Simulation summary

At the GGA-PBEsol level, Sb2O2Se (Immm, #71) (at 0.5 GPa) shows an average volume per atom of 20.4 Å^3/atom.

According to r2SCAN-L, HfScRu (Pmmm, #47) has an average volume per atom of 18.8 Å^3/atom.

According to GGA-PBEsol, La2FeTe (R-3m, #166) has an average volume per atom of 28.3 Å^3/atom.

At the SOGGA level, Ba2IrAl (R3m, #160) shows an average volume per atom of 34.9 Å^3/atom.